Calculated properties

crystal  symmetry  system  theory  result
In2Na3Cl5  C2/m  -  DFT-PBE  density 2.903 g/cc; average nearest-neighbor distance 2.870 Å; a-axis lattice constant 14.50 Å; lattice parameter b 4.178 Å; c 10.33 Å; cell angle beta (conventional cell) 119.6 °
Al6Zr3Hf3C10  P3m1  -  DFT-PBE  ΔH_f -0.6 eV atom⁻¹
Mg3PAs  Pmm2  ε_biax = +1.5% in the (010) plane  DFT-PBEsol  elastic strain energy 3.243 meV atom⁻¹; mean in-plane normal stress in the tension-positive convention 1.504 GPa
Ni3IrSi4  Pm  -  PET-OMat-S (machine-learned potential)  B_0 176 GPa